DFT results

Within PBEsol, the band of the umbrella of CH3 bonded to N (2 modes per cell) at the reacting site before the step O-H* + (O)2Hf(C5H5)(NMe2)* → (O)3Hf(C5H5)* + HNMe2 (earlier: HfCp(NMe2)3 binds at O-H and loses NMe2 as HNMe2, then the grafted group loses NMe2 as HNMe2 to another O-H) on a-SiO2 with 4.1 surface OH sites per nm² (lateral cell size 1.5 nm²) (remark: not checked against measurements; one small patch, and a learned potential made the glass) is found to have a per-cell infrared absorption intensity for light polarized normal to the surface of 0.0 km/mol.